Calculated properties

GGA-PBEsol run on Ti3Pd2(101) surface (P4/mmm, tetragonal), 11.2 Å film finished: DOS within ~0.2 eV of EF = 1.254 states/eV per atom, spin polarization ratio near the Fermi energy = 8.16 %, largest atomic spin magnetic moment = 0.874 Bohr magnetons
GGA-PBEsol run on double perovskite Ba2CaReO6(100) surface (I4/m, tetragonal), 5.9 Å film finished: DOS within ~0.2 eV of EF = 0.464 states/eV per atom
optB88-vdW run on CrFe2Rh3(010) surface (Cmmm, orthorhombic), 11.2 Å film (remark: doubtful) finished: DOS within ~0.2 eV of EF = 1.188 states/eV per atom, spin polarization ratio near the Fermi energy = 7.95 %, largest atomic spin magnetic moment = 3.131 Bohr magnetons
PBEsol+SOC run on Ir4Al, (100) thin film, about 9 Å thick ({310} on the underlying cubic axes), with Co for the outermost Ir finished: DOS within ~0.2 eV of EF = 1.142 states/eV per atom, largest atomic spin magnetic moment = 1.647 Bohr magnetons, maximum magnitude of the site-projected orbital moment = 0.122 Bohr magnetons
r²SCAN+SOC run on V5Ru6Zn(010) surface (Cmmm, orthorhombic), 6.3 Å film finished: DOS within ~0.2 eV of EF = 1.105 states/eV per atom
HSE run on Y4TaN5 (I4) finished: DOS within ~0.2 eV of EF = 0.202 states/eV per atom
vdW-DF-C09 run on Sc2TaNbGe2 (P-4m2), (001) surface, 7.4 Å film (remark: doubtful) finished: DOS within ~0.2 eV of EF = 1.017 states/eV per atom
r²SCAN run on MnFeSn4 (I422) finished: DOS within ~0.2 eV of EF = 0.433 states/eV per atom, spin polarization ratio near the Fermi energy = -6.68 %, largest atomic spin magnetic moment = 3.026 Bohr magnetons
EV93 run on MgZr, (001) thin film, about 10 Å thick ({100} on the underlying cubic axes), with Ag for the outermost Mg (remark: doubtful) finished: DOS within ~0.2 eV of EF = 0.473 states/eV per atom
LDA run on TiRu5Si4 (P4/mmm, tetragonal) finished: DOS within ~0.2 eV of EF = 0.245 states/eV per atom
HSE run on Cu3Sn2Bi(10-10) surface (P6_3/mmc, hexagonal), 7.3 Å film finished: DOS within ~0.2 eV of EF = 0.345 states/eV per atom
HSE run on GaAlAsSb(010) surface (Cm, monoclinic), 13.3 Å film finished: DOS within ~0.2 eV of EF = 0.276 states/eV per atom